DFT results

Formula; Symmetry; Case; Method; Remark; Result
La2MoN2O2; #187; at 5 GPa; DFT-PBEsol; -; calculated Eg 0.0 eV
CuAl3; P4/mmm; -; DFT-PBE; doubtful; average band velocity magnitude at EF 10.20 10⁵ m/s
Al5InTe3Se3; -; sheet, +1% biaxial strain in its plane; DFT-r2SCAN; -; electron effective mass 0.31 mₑ
trigonal tellurium; #152; +2.25% uniaxial strain along [1-100]; PET-OMAD-S (machine-learned potential); -; frequency of the lowest Γ-point optical mode (negative values denote imaginary frequencies) 65.63 cm⁻¹